{"compound": "In3GaP4", "space_group": "I-42m, #121", "method": "r2SCAN meta-GGA", "atomic volume [A^3/atom]": 24.3}